Simulation summary

| Formula | Symmetry | Functional | Energy separation ΔE to the next valence band [eV] |
|---|---|---|---|
| AlErTeO6 | P-31c, no. 163 | r²SCAN | 0.00 |